Simulation summary

Compound & Theory & Remark & E$_{th}$ (thermochemical, 0 K) [eV] \\
\hline
gas-phase dissociative ionization e⁻ + Si(iBu)Cl3 → SiCl3 + iBu⁺ (rearranged) + 2 e⁻ & PBE0-D3(BJ)//ωB97X-D3(BJ) & not checked against measurements & 10.16 \\
the gas-phase dissociative ionization e⁻ + Ir(SiH3)(CO)2 → Ir(CO)2 + SiH3⁺ + 2 e⁻ & PBE0-D3(BJ)//ωB97X-D3(BJ) & not checked against measurements; includes a large, rough spin-orbit shift & 11.03 \\